Calculated properties

## Na2CdCl4 (Imma, No. 74)
TASK results
TASK-calculated energy separation between the lowest direct gap and the fundamental gap: 0.00 eV

## Na2BiF6 (P42/mnm, No. 136)
TASK results
TASK-calculated energy separation between the lowest direct gap and the fundamental gap: 2.47 eV

## LiGa2BrCl6 (Cc, No. 9)
TASK results
TASK-calculated energy separation between the lowest direct gap and the fundamental gap: 0.00 eV

## BaSrSnO4 (C2/m, No. 12)
TASK results
TASK-calculated energy separation between the lowest direct gap and the fundamental gap: 0.00 eV

## Ag4MoO4 (F-43m, No. 216)
TASK results
TASK-calculated energy separation between the lowest direct gap and the fundamental gap: 0.09 eV

## Na2SnCl4 (Imma, No. 74)
TASK results
TASK-calculated energy separation between the lowest direct gap and the fundamental gap: 0.17 eV

## LiBF4 (Cc, No. 9)
TASK results
TASK-calculated energy separation between the lowest direct gap and the fundamental gap: 0.01 eV

## Li2BaGeS4 (I-42m, No. 121)
TASK results
TASK-calculated energy separation between the lowest direct gap and the fundamental gap: 0.00 eV

## Li2B2S5 (Fmm2)
TASK results
TASK-calculated energy separation between the lowest direct gap and the fundamental gap: 0.25 eV

## Ra2GaF7 (C2/m)
TASK results
TASK-calculated energy separation between the lowest direct gap and the fundamental gap: 0.10 eV

## Rb2LiLuF6 (Fm-3m, No. 225)
TASK results
TASK-calculated energy separation between the lowest direct gap and the fundamental gap: 0.00 eV

## LiSi2BN4 (Pmc21, No. 26)
TASK results
TASK-calculated energy separation between the lowest direct gap and the fundamental gap: 0.80 eV